Simulation summary

| formula | space group | theory | remark | theoretical minimum vertical band gap [eV] |
|---|---|---|---|---|
| ordered MoSe0.5Te1.5 | P3m1, no. 156 | GW (G₀W₀@LDA) | doubtful | 1.112 |